compound; symmetry; method; remark; ΔE relative to the Amm2 ordered structure (67% unlike pairs) [meV/atom]
MgCd2Y3Au2Ag; Ama2, no. 40; TM; doubtful: it includes the strain energy of another functional's geometry; 2.419